First-principles data

[WC] W2N [R-3m]: calculated band gap = 0.00 eV
[HSE06@PBE] Cs₂Li₂SiO₄ [P1̄], -3.6% (100) biaxial strain: calculated band gap = 5.79 eV
[r²SCAN+rVV10] Ti2IrPtSi4 [Pm], +1% uniaxial strain along [010], other dimensions held: calculated band gap = 0.00 eV
[r²SCAN0] Sr₂TiSnO₆ [P4/mmm], 67% unlike-species pairs, P4/mmm ordering: calculated band gap = 5.62 eV